First-principles data

Within rev-vdW-DF2, subsurface interstitial H under the Co/Si-terminated CoSi2(110) surface (1.2 H atoms/nm², most stable site 2.15 to 4.3 Å deep) is found to have a height of the hydrogen atom over the uppermost atoms of the pristine surface of -3.08 Å, a shortest H–Co distance of 1.47 Å and a q_Bader(H) of -0.22 e.
the transition-state structure for H diffusing into the Pt(111) slab (the most weakly bound atom of an adsorbed layer of 14.8 H atoms/nm² (7 per cell), with the others left on the surface, between its most stable site on the surface and that up to 2.15 Å deep) was studied in rev-vdW-DF2, where its height of the hydrogen atom over the uppermost atoms of the pristine surface equals -0.16 Å, its shortest H–Pt distance equals 1.74 Å, its d(H–H) to the nearest other atom of the adlayer equals 2.44 Å and its q_Bader(H) equals -0.03 e.
Within rev-vdW-DF2, an interstitial H atom beneath the Mo(110) surface (1.8 H atoms/nm², most stable site up to 2.15 Å deep) is found to have a height of the hydrogen atom over the uppermost atoms of the pristine surface of -0.91 Å, a shortest H–Mo distance of 1.81 Å and a q_Bader(H) of -0.44 e.
Within rev-vdW-DF2, atomic H on the Ir(111) surface (1.7 H atoms/nm², most stable site) is found to have a height of the hydrogen atom over the uppermost atoms of the pristine surface of 1.69 Å, a shortest H–Ir distance of 1.61 Å and a q_Bader(H) of -0.02 e.